[r2SCAN] TiZrPb2O6 in No. 160, arsenic interstitial (As_i) (remark: the guest may have taken a host atom's site): nearest-neighbor As-Ti distance (charge state -3) = 2.43 angstrom